Simulation summary

IrNNa₂ [Cmcm, no. 63]
functional: r²SCAN
atomic volume: 17 Å³/atom